Simulation summary

gas-phase reaction Al(N(CH3)2)F2 → Al(CH3NCH2)F + HF | rev-vdW-DF2//PBE0-D3(BJ) (remark: not checked against measurements) | heat of reaction, ΔH, at 298 K 344.5 kJ mol⁻¹
exchange reaction MoO2F2(g) + AlH(CH3)2(g) → MoH(O)2F(g) + Al(CH3)2F(g) | CCSD(T)//ωB97X-D3(BJ) (remark: not checked against measurements) | reaction enthalpy ΔHr (298 K) -78.7 kJ mol⁻¹
the gas-phase reaction Si(tBu)(NMe2)3 → SiH(NMe2)3 + Me2C=CH2 | ωB97M(2)//PBE0-D3(BJ) (remark: not checked against measurements) | ΔrH(298 K) 91.5 kJ mol⁻¹
gas-phase oxidative addition Ru(dmbd)(CO)2 + CH3OH → RuH(CH3O)(dmbd)(CO)2, dmbd: 2,3-dimethylbutadiene | PW6B95-D3(BJ)//ωB97X-D3(BJ) (remark: the same calculation in ωB97M-V missed its lab check on transition metals' reaction enthalpies; a species has a lower, rearranged form; the path may end in a higher isomer of the product) | reaction enthalpy ΔHr (298 K) 18.9 kJ mol⁻¹